DFT results

L10 PdNi by DFT-PBEsol -> e-ph-limited resistivity at 300 K, minimised over current direction 2.82 μΩ·cm, average current spin polarisation with electron–phonon scattering alone 71 %, magnitude of the mean spin polarization P of the phonon-limited conductivity 71 %, max. current spin polarization P$_{max}$ over all directions (e–ph scattering only) 71 %